| crystal | space group | method | remark | ΔE_mix vs. Cmmm CrRu₃Al₂ and Cmmm MoRu₃Al₂ [meV/atom] |
|---|---|---|---|---|
| Al₄CrMoRu₆ | Amm2, No. 38 | WC | doubtful: it includes the strain energy of another functional's geometry | -5.252 |